Simulation summary

hybrid DFT (HSE06) predicts that V2WTa2C5 [R3m] has a DOS near E_F (about ±0.4 eV) of 0.368 states/eV per atom. N12 predicts that a neutral platinum-on-molybdenum antisite defect (Pt_Mo) in W2Mo2Ir3Pt [Pmm2] (32 atoms per supercell, pure elements as reference) (remark: doubtful: it includes the strain energy of another functional's geometry) has an E_form of 0.46 eV. r²SCAN+SOC gives BaSrPtGe [R3m] a DOS near E_F (about ±0.2 eV) of 0.654 states/eV per atom and a Fermi velocity averaged over the Fermi surface of 2.996 10⁵ m/s. optPBE-vdW predicts that a neutral rhenium-on-tantalum antisite defect (Re_Ta) (site 2 of 2) in Ta3ReSe8 [Imm2] (24 atoms per supercell, pure elements as reference) (remark: doubtful: it includes the strain energy of another functional's geometry) has an E_form of 0.74 eV. DFT-PBEsol gives a lead substitutional on manganese (Pb_Mn) in CsCl-type NiMn (1 of 16 replaced) a substitution energy E_sub of 0.81 eV. optB88-vdW predicts that Ni2Ge [P63/mmc] has a DOS near E_F (about ±0.4 eV) of 0.569 states/eV per atom. DFT-PBEsol predicts that the (100) surface of Ni3GeSi2 [P21/m] (11.4 Å film) has a surface energy σ of 1.70 J/m2. TASK predicts that the (100) surface plane of Y4ScS4 [I4/m] (8.4 Å thick film) has a work function φ of 1.55 eV. DFT (r2SCAN) predicts that the (010) surface plane of InGaB2As4 [P1] (3.7 Å thick film) has an EA of 3.93 eV. HSE06@PBE predicts that the (11-20) surface plane of ordered Cd0.5Hg0.5S [R3m] (4.1 Å thick film) has an IP of 6.37 eV. r²SCAN+SOC gives the (100) surface plane of TaIr [Pmma] (6.9 Å thick film) a work function φ of 4.74 eV. DFT (LDA) predicts that Zr3S2Se3Te [Cm] (remark: doubtful: it includes the strain energy of another functional's geometry) has a formation energy per atom of -1.37 eV/atom.